formula, space group, case, theory, remark, ballistic conductance per unit width at E − E_F = -0.2 eV [G₀/nm], ballistic conductance per unit width at E − E_F = -0.1 eV [G₀/nm], ballistic conductance per unit width at E − E_F = +0.1 eV [G₀/nm], ballistic conductance per unit width at E − E_F = +0.2 eV [G₀/nm]
NiSi, Pnma, "free-standing 0.84 nm thick (001) film, 12 atomic layers, both faces Si-terminated and cut 0.59 Å above the next Ni layer, with 5.9 N atoms/nm² adsorbed in an ordered layer on the top face, 300 K, current along [010]", DFT (r2SCAN), not checked against measurements, 6.82, 7.13, 6.82, 6.83
nickel monoaluminide, Pm-3m, "freestanding 1.29-nm-thick (100)-oriented thin film, 9 atomic layers, Al-terminated on both sides, ordered H adlayer of 6.1 atoms/nm² on the top surface, T = 300 K, transport along [011]", PBEsol on rescaled r2SCAN geometries, not checked against measurements, 15.5, 14.8, 14.5, 14.2
Cu, Fm-3m, "free-standing 0.76 nm thick (110) film, 6 atomic layers, with 5.5 O atoms/nm² adsorbed in an ordered layer on the top face, 300 K, current along [001]", DFT (r2SCAN), not checked against measurements, 5.09, 5.95, 5.70, 5.57
cobalt monosilicide, P213, "freestanding 1.1-nm-thick (100)-oriented thin film, thickness: 20 atomic layers, termination on both faces: Co/Si cut 0.87 Å above the next Co/Si layer, temperature: 300 K, current direction: less conductive in-plane <100>", RPBE on rescaled r2SCAN geometries, not checked against measurements; functionals differ widely on its moments, 3.84, 3.85, 4.33, 3.72